Simulation summary

Within r2SCAN meta-GGA, BS3Sc4 in Cmmm is found to have an average interband ε2 from 800 to 2500 nm of 8.8, a volume-normalized absorption cross-section of a small spherical particle in water, averaged over λ = 700–1350 nm of 9.3 μm² per μm³ and a volume-normalized absorption cross-section of a small spherical particle in water, averaged over λ = 400–700 nm of 20.6 μm² per μm³.
Within r2SCAN meta-GGA, Ga2OSc4 in I4/mmm is found to have an average interband ε2 from 800 to 2500 nm of 32.0, a volume-normalized absorption cross-section of a small spherical particle in water, averaged over λ = 700–1350 nm of 5.0 μm² per μm³ and a volume-normalized absorption cross-section of a small spherical particle in water, averaged over λ = 400–700 nm of 19.3 μm² per μm³.
Within r2SCAN meta-GGA, Zr5VSb2 in I4/mcm is found to have an average interband ε2 from 800 to 2500 nm of 35.6, a volume-normalized absorption cross-section of a small spherical particle in water, averaged over λ = 700–1350 nm of 4.8 μm² per μm³ and a volume-normalized absorption cross-section of a small spherical particle in water, averaged over λ = 400–700 nm of 15.0 μm² per μm³.
Fe4Ni3 in P-1 was studied in r2SCAN meta-GGA, where its average interband ε2 from 800 to 2500 nm equals 22.7, its volume-normalized absorption cross-section of a small spherical particle in water, averaged over λ = 700–1350 nm equals 5.4 μm² per μm³ and its volume-normalized absorption cross-section of a small spherical particle in water, averaged over λ = 400–700 nm equals 13.9 μm² per μm³.
B4Fe2V in Immm was studied in r2SCAN meta-GGA, where its average interband ε2 from 800 to 2500 nm equals 41.3, its volume-normalized absorption cross-section of a small spherical particle in water, averaged over λ = 700–1350 nm equals 4.8 μm² per μm³ and its volume-normalized absorption cross-section of a small spherical particle in water, averaged over λ = 400–700 nm equals 14.3 μm² per μm³.
NbSnTi2 in Fm-3m was studied in r2SCAN meta-GGA, where its average interband ε2 from 800 to 2500 nm equals 34.3, its volume-normalized absorption cross-section of a small spherical particle in water, averaged over λ = 700–1350 nm equals 4.4 μm² per μm³ and its volume-normalized absorption cross-section of a small spherical particle in water, averaged over λ = 400–700 nm equals 12.5 μm² per μm³.
Within r2SCAN meta-GGA, Ni3Si2Zn in P1 is found to have an average interband ε2 from 800 to 2500 nm of 23.9, a volume-normalized absorption cross-section of a small spherical particle in water, averaged over λ = 700–1350 nm of 4.8 μm² per μm³ and a volume-normalized absorption cross-section of a small spherical particle in water, averaged over λ = 400–700 nm of 13.9 μm² per μm³.
Within r2SCAN+rVV10, Co7Fe3 in P4/mmm is found to have an average interband ε2 from 800 to 2500 nm of 25.0, a volume-normalized absorption cross-section of a small spherical particle in water, averaged over λ = 700–1350 nm of 6.0 μm² per μm³ and a volume-normalized absorption cross-section of a small spherical particle in water, averaged over λ = 400–700 nm of 14.4 μm² per μm³.
Within r2SCAN meta-GGA, Ag8BaPd4 in I4/mmm is found to have an average interband ε2 from 800 to 2500 nm of 34.3, a volume-normalized absorption cross-section of a small spherical particle in water, averaged over λ = 700–1350 nm of 5.7 μm² per μm³ and a volume-normalized absorption cross-section of a small spherical particle in water, averaged over λ = 400–700 nm of 26.1 μm² per μm³.
IrOSc3 in Cmcm was studied in r2SCAN meta-GGA, where its average interband ε2 from 800 to 2500 nm equals 29.0, its volume-normalized absorption cross-section of a small spherical particle in water, averaged over λ = 700–1350 nm equals 6.3 μm² per μm³ and its volume-normalized absorption cross-section of a small spherical particle in water, averaged over λ = 400–700 nm equals 18.7 μm² per μm³.
Pd5Te6 in C2/m was studied in r2SCAN meta-GGA, where its average interband ε2 from 800 to 2500 nm equals 57.5, its volume-normalized absorption cross-section of a small spherical particle in water, averaged over λ = 700–1350 nm equals 2.4 μm² per μm³ and its volume-normalized absorption cross-section of a small spherical particle in water, averaged over λ = 400–700 nm equals 33.0 μm² per μm³.
Within r2SCAN meta-GGA, Cu2NdSi2 in I4/mmm is found to have an average interband ε2 from 800 to 2500 nm of 15.2, a volume-normalized absorption cross-section of a small spherical particle in water, averaged over λ = 700–1350 nm of 6.7 μm² per μm³ and a volume-normalized absorption cross-section of a small spherical particle in water, averaged over λ = 400–700 nm of 15.0 μm² per μm³.